Calculated properties

Calculations on BaMnAl₃ in Pm3̄m with PBEsol+DMFT yield a calculated electronic band gap of 0.00 eV.
Calculations on a neutral He interstitial in CsMg2Zn2As3 in Pmmm (32-atom cell, from the pure elements) with PBEsol yield a formation energy of 0.59 eV.
With MS-B86bl, we obtain for Sc8B15C in P-6m2 an average DOS within approximately ±0.4 eV of the Fermi level of 0.280 states/eV per atom.
Calculations on La2Ga2Sn in P4/mbm with r2SCAN+SOC yield an average DOS within approximately ±0.4 eV of the Fermi level of 0.524 states/eV per atom.